First-principles data

OH-terminated amorphous Al$_2$O$_3$ (7.2 OH nm⁻²), reaction [C2H3O2]* + MoOF4 → F* + [C2H3O2]MoOF3* at a full inhibitor layer of acetic acid (bound by AcOH + OH* → C2H3O2* + H2O; 5.4 per nm²), less one molecule per cell,, 1.11 nm² cell / HSE06-D3(BJ)//r²SCAN+rVV10 (remark: not checked against measurements; in the adsorbed product the ligand only bridges to the surface; one patch of a glass that a learned potential made; the reference layer relaxed to a lower form; the slab has a lower form) / reaction energy (from the separated reactants to the adsorbed products): -0.79 eV
the reaction RhF5* → RhF4* + F* on Rh(111) / rev-vdW-DF2 (remark: this method puts whole depositions too far uphill) / reaction energy (each species adsorbed separately): -0.68 eV
bare C54-TiSi2(001), reaction Hf(NMe2)4 → Hf(NMe2)3* + NMe2* (Hf(NMe2)4 = tetrakis(dimethylamido)hafnium) at a full inhibitor layer of acetylacetone (enol) (bound by Hacac → C5H7O2* + H*; 2.6 per nm²), 1.57 nm² cell / rev-vdW-DF2//r²SCAN+rVV10 (remark: not checked against measurements; the slab has a lower form) / reaction energy (from the separated reactants to the adsorbed products): 2.44 eV
amorphous SiCN:H dielectric whose H atomic fraction is 39% (represented by Si$_{36}$N$_{22}$C$_{28}$H$_{54}$), reaction Si-CH3 + HF → Si-F + CH4 of one molecule with one Si-CH3 bond, at one 1.85 Å bond picked for a low product, with the attacked Si bonded to 2 N and 2 C, and the leaving C to 3 H and 1 Si at angles of 108°, 110° and 114° to the bond / r²SCAN on r²SCAN+rVV10 geometries (remark: the same calculation in r2SCAN+rVV10 missed its lab check on reaction energies; the glass is a bond-switching model) / reaction energy (from the free gas and the empty glass, with the by-product removed to the gas, negative if favourable): -2.37 eV
SiO$_2$ with an amorphous structure, reaction Si-O + HF → Si-F + H-O of one molecule with one Si-O bond, at one 1.63 Å bond picked as typical, with the attacked Si bonded to 4 O, and the leaving O to 2 Si at an angle of 126° to the bond / r²SCAN on r²SCAN+rVV10 geometries (remark: the same calculation in r2SCAN+rVV10 missed its lab check on reaction energies; a learned potential made the glass) / reaction energy (from the free gas and the empty glass, negative if favourable): 0.36 eV
reaction TiCp2* + H* → Ti(Cp)* + CpH* on Al-terminated Al3Ti(110) / RPBE//rev-vdW-DF2 (remark: this method puts whole depositions too far uphill; a bond is so stretched that an adsorbate may be little more than its pieces) / reaction energy (each species adsorbed separately): -0.72 eV
HCHO(a) → HCO(a) + H(a) on the Si-terminated (112) face of the tetragonal polymorph of MoSi$_2$ / rev-vdW-DF2 (remark: not checked against measurements) / reaction energy (each species adsorbed separately): 0.23 eV
pristine Ru(0001), reaction Ru(dmbd)(CO)3 → Ru(dmbd)(CO)3* (between the inhibitors; Ru(dmbd)(CO)3 = tricarbonyl(2,3-dimethylbutadiene)ruthenium) at a full inhibitor layer of (dimethylamino)trimethylsilane (bound by SiMe3(NMe2) → SiC5H14N* + ½ H2; 1.9 per nm²), 1.57 nm² cell / r²SCAN+rVV10 (remark: not checked against measurements; the inhibitors move aside, over an unknown barrier) / reaction energy (from the separated reactants to the adsorbed products): -2.93 eV
the reaction MoO2(CH3)Br* → MoO2Br* + CH3* on Mo(110) / r²SCAN+rVV10//rev-vdW-DF2 (remark: this method puts whole depositions too far uphill) / reaction energy (each species adsorbed separately): -0.29 eV
pristine Cu(111), reaction AlMe3 → C3H8Al* + H* (by C-H scission; AlMe3 = trimethylaluminium), 0.88 nm² cell / r²SCAN+rVV10 (remark: not checked against measurements) / reaction energy (from the separated reactants to the adsorbed products): -0.92 eV
reaction CH2CHC* → CH2* + CHC* on Co/Si-terminated CoSi(100) precovered with 9.4 SiCl per nm², 1.17 nm² cell / optB88-vdW//rev-vdW-DF2 (remark: not checked against measurements; the layer rearranges into a higher form than its reference, and a lower one may exist) / reaction energy (each species adsorbed separately): -0.19 eV
Ti(0001) with 0.8×10¹⁴ I/cm² on its terrace, etch step *TiI + *I → TiI2(g) (the Ti is an adatom, and takes I from the terrace), 1.19 nm² cell / r²SCAN+rVV10 (remark: not checked against measurements; r2SCAN+rVV10's magnetism here may be an artefact; the open-shell product is less sure) / reaction energy (to the separated products): 5.09 eV / desorption energy of the gaseous product: 5.06 eV
H-covered Si(001)-2×1, strained by −1.5% in its plane, reaction H* + H* → H2(g) (recombinative desorption; both atoms leave one Si atom) with both atoms from the first of two neighbouring top atoms that aren't dimerised (SiH-H and SiH-H), 2.29 nm² cell / ωB97M-V//r²SCAN+rVV10 with a CCSD(T) cluster correction (remark: not checked against measurements) / reaction energy (to the separated products): 1.86 eV / reaction energy (to the adsorbed products, before desorption): 1.80 eV / desorption energy of the gaseous product: 0.06 eV
the reaction AlHCl* → AlH* + Cl* on Al-terminated RuAl(100) / rev-vdW-DF2 (remark: this method puts whole depositions too far uphill) / reaction energy (each species adsorbed separately): 0.17 eV
surface decomposition of CHNH$_2$* to CHNH* + H* on the Si termination of CoSi$_2$(111) / RPBE//rev-vdW-DF2 (remark: not checked against measurements) / reaction energy (each species adsorbed separately): -0.25 eV
the reaction CH3NCH* → CH3NC* + H* on Si-terminated MnP-type RhSi(011) (axes b < a < c) / RPBE//rev-vdW-DF2 (remark: not checked against measurements) / reaction energy (each species adsorbed separately): 0.66 eV
the reaction CH3C(O)CHC(CH2)O* → CH2C(O)CHC(CH2)O* + H* on Co(0001) / optB88-vdW//rev-vdW-DF2 (remark: not checked against measurements) / reaction energy (each species adsorbed separately): -0.01 eV
pristine W(110), reaction AlMe3 → C3H8Al* + H* (by C-H scission; AlMe3 = trimethylaluminium) at a full inhibitor layer of bis(dimethylamino)dimethylsilane (bound by SiMe2(NMe2)2 → SiC4H12N* + C2H6N*; 1.3 per nm²), 1.48 nm² cell / r²SCAN+rVV10 (remark: not checked against measurements) / reaction energy (from the separated reactants to the adsorbed products): -1.48 eV
hydroxylated monoclinic HfO2(-111), with 2.3 terminal OH and 2.3 bridging OH per nm², reaction O-Hf(C5H5)(NMe2)2* + O3 → O-Hf(C5H5)(NMe2)(NMeCH2-OOOH)* (oxidant's insertion; following O-H* + HfCp(NMe2)3 → O-Hf(C5H5)(NMe2)2* + HNMe2; the grafted Hf is bonded to two O of the surface), 1.31 nm² cell / r²SCAN+rVV10 (remark: not checked against measurements) / reaction energy (from the separated reactants to the product): -2.15 eV / reaction energy (from the separated reactants to the product, at the best site found): -2.58 eV
AlN(0001) surface with spectator H adatoms away from the reaction site, reaction GaCH3(g) + NH2* → NH(GaH(CH3))* (insertion in a surface bond) at a surface Al atom, H on three top atoms in four, a neighbouring Al bears H, 1.00 nm² cell / HSE06-D3(BJ)//r²SCAN+rVV10 (remark: not checked against measurements; the surface rearranged as it relaxed) / reaction energy (from the separated reactants to the product): -2.27 eV
Zr$_2$Al$_2$O$_7$ with an amorphous structure, reaction Zr-O + H2O → Zr-OH + H-O of one molecule with one Zr-O bond, at one 2.18 Å bond picked for a low transition state, with the attacked Zr bonded to 6 O, and the leaving O to 3 Zr at angles of 104° and 133° to the bond / r²SCAN+rVV10 (remark: this method missed its lab check on reaction energies; a learned potential made the glass; other bonds change too; the search is unsure in glasses with a metal; the attacked bond doesn't fully break) / reaction energy (from the free gas and the empty glass, negative if favourable): -0.52 eV
the reaction CHC* → CH* + C* on Mo/N-terminated β-Mo2N(001) / rev-vdW-DF2 (remark: not checked against measurements) / reaction energy (each species adsorbed separately): -1.18 eV
dissociation of adsorbed SiCH3 into adsorbed CH3 and an adsorbed Si atom on Si-terminated NiSi2(111) / RPBE//rev-vdW-DF2 (remark: not checked against measurements) / reaction energy (each species adsorbed separately): -0.39 eV
Ta(NH$_3$)F$_2$*-to-Ta(NH$_2$)(HF)F* step on an ε-TaN(10$\bar{1}$1) slab terminated by N atoms / RPBE//rev-vdW-DF2 (remark: this method puts whole depositions too far uphill) / reaction energy (each species adsorbed separately): 1.18 eV
β-Si3N4(0001) with 6.0 OH and 6.0 NH per nm², carrying the product of O-H* + Ru(EtCp)2 → O-Ru(EtCp)* + EtCpH, reaction Ru(EtCp)* + H2 → RuH* + EtCpH, 1.50 nm² cell / rev-vdW-DF2//r²SCAN+rVV10 (remark: not checked against measurements; the slab has a lower form) / reaction energy (from the separated reactants to the adsorbed products): 0.13 eV / reaction energy (from the separated reactants to the separated products, with the surface annealed): 3.52 eV
loss of a single Cl ligand (Al(acac)Cl$_2$* → Al(acac)Cl* + Cl*) on Al$_3$Sc(111) with mixed Al/Sc termination, acac: acetylacetonate / r²SCAN+rVV10//rev-vdW-DF2 (remark: this method puts whole depositions too far uphill) / reaction energy (each species adsorbed separately): 0.23 eV
the reaction TaCl2* + H* → TaCl* + HCl* on Al-terminated Al3Ta(110) / optB88-vdW//rev-vdW-DF2 (remark: this method puts whole depositions too far uphill) / reaction energy (each species adsorbed separately): 1.73 eV
dissociation of adsorbed CH$_3$CHCH into adsorbed CH$_3$CCH and H on the N/Ti-terminated TiN(100) surface / rev-vdW-DF2 (remark: not checked against measurements) / reaction energy (each species adsorbed separately): 1.32 eV
conversion of adsorbed CH$_3$CH(C)NCHCNCCH$_2$ and adsorbed oxygen into adsorbed CH$_3$CH(C)NCHCNCCH and adsorbed OH on Ni(111) / RPBE//rev-vdW-DF2 (remark: not checked against measurements) / reaction energy (each species adsorbed separately): 0.00 eV
Si$_{0.5}$Ge$_{0.5}$(100) 2×1 with a single H bonded to each dimer atom, etch step (*Ge)(*GeH)(*Si)SiH + F2(g) → (*Ge)(*Si)SiHF + *GeHF (F2 breaking the Si-Ge dimer bond), at a site where one Si atom starts bonded to H at 1.49, Si at 2.36, Ge at 2.40, Ge at 2.45 Å, 1.22 nm² cell / HSE06-D3(BJ)//r²SCAN+rVV10 (remark: not checked against measurements; one random arrangement of the alloy) / reaction energy (from the separated reactants to the product): -6.95 eV / reaction energy (from the separated reactants to the product, at the best site found): -7.05 eV
H-covered GaN(0001)-2×2 with N adatoms, reaction H* + H* → H2(g) (recombinative desorption) at an adatom and the nearest rest atom (N-H and Ga-H), 1.05 nm² cell / HSE06-D3(BJ)//r²SCAN+rVV10 (remark: not checked against measurements) / reaction energy (to the separated products): 3.14 eV / reaction energy (to the adsorbed products, before desorption): 2.95 eV / desorption energy of the gaseous product: 0.19 eV
biaxially strained (−3.0%) clean Si(001)-(2×1), reaction As (adatom) + Si (top layer) → As (top layer) + Si (adatom) (an adatom's exchange into the top layer), 2.22 nm² cell / RPBE//r²SCAN+rVV10 (remark: not checked against measurements; a bare dimer is flat rather than buckled in some state) / reaction energy: -0.06 eV